Computed values

Q: What does r2SCAN meta-GGA give for interstitial Mn (Mn_i) in zinc-blende AlP (F-43m)?
A: The net atomic charge of Mn from Bader analysis, defect charge state +2 is 0.91 e, the net atomic charge of Mn from Bader analysis, defect charge state +1 is 0.67 e and the net atomic charge of Mn from Bader analysis, defect charge state 0 is 0.45 e.